WC-type NbN (P-6m2) by PBE+rVV10L -> DOS near EF (about ±0.2 eV) 0.113 states/eV per atom
ZrSnTe4 (zirconium tin telluride) (P3m1, trigonal) by r2SCAN -> DOS near EF (about ±0.2 eV) 0.307 states/eV per atom
WSiC2 (R3m), +1.5% uniaxial strain along [0001] by PBEsol -> DOS near EF (about ±0.2 eV) 0.402 states/eV per atom, avg. Fermi velocity vF 3.412 10⁵ m/s
ScPb2PS6 (Fm-3m), at 8 GPa by PBEsol -> DOS near EF (about ±0.2 eV) 0.381 states/eV per atom
FeCoMnNi (Pmmm) by LDA (VWN) -> DOS near EF (about ±0.2 eV) 2.135 states/eV per atom, largest local spin magnetic moment μ_spin 0.000 μB
intermetallic LaVZn2 (P4/mmm, tetragonal), same cell size and shape as LaMnZn2 by PBEsol (remark: doubtful) -> DOS near EF (about ±0.2 eV) 1.108 states/eV per atom
CaGaN (calcium gallium nitride) (P4/nmm, tetragonal), under biaxial strain of -1.6% in the (001) plane by PBE -> DOS near EF (about ±0.2 eV) 0.145 states/eV per atom
NbAlB4 (niobium aluminum boride) (Pmmm, orthorhombic), under biaxial strain of +2.4% in the (100) plane by PBE+SOC -> DOS near EF (about ±0.2 eV) 0.225 states/eV per atom
Pb2Si3C3Sn2 (P3m1, trigonal) by PW91 -> DOS near EF (about ±0.2 eV) 0.324 states/eV per atom
Au2PTe3I2 (Pm, monoclinic), under biaxial strain of +1% in the (001) plane by PBE -> DOS near EF (about ±0.2 eV) 0.343 states/eV per atom, E(ε) − E(0) 1.316 meV per atom, average in-plane normal stress (+ tensile, − compressive) 0.701 GPa
intermetallic NbMoRu6 (P4/mmm, tetragonal), under biaxial strain of +2% in the (001) plane by rev-vdW-DF2 -> DOS near EF (about ±0.2 eV) 1.077 states/eV per atom, E(ε) − E(0) 13.79 meV per atom, average in-plane normal stress (+ tensile, − compressive) 7.367 GPa
TiVO4 (titanium vanadium oxide) (Cmmm, orthorhombic), under biaxial strain of -0.75% in the (100) plane by PBE -> DOS near EF (about ±0.2 eV) 0.472 states/eV per atom, spin polarisation of the electronic states near the Fermi level 99.37 %, largest local spin magnetic moment μ_spin 0.948 μB, E(ε) − E(0) 2.252 meV per atom, average in-plane normal stress (+ tensile, − compressive) -4.324 GPa
intermetallic CsMn2Bi2 (I4/mmm, tetragonal) by BLYP (remark: not the ground state) -> DOS near EF (about ±0.2 eV) 0.958 states/eV per atom, spin polarisation of the electronic states near the Fermi level -15.69 %, largest local spin magnetic moment μ_spin 3.845 μB
Al2CuSiO6 (P-6m2, hexagonal), 3 GPa by PBE -> DOS near EF (about ±0.2 eV) 0.164 states/eV per atom
Ni2Pt2GeSi3 (Pm, monoclinic) by MS2 -> DOS near EF (about ±0.2 eV) 0.234 states/eV per atom
SiSn (I-4m2), at 3 GPa by r2SCAN -> DOS near EF (about ±0.2 eV) 0.365 states/eV per atom, avg. Fermi velocity vF 13.15 10⁵ m/s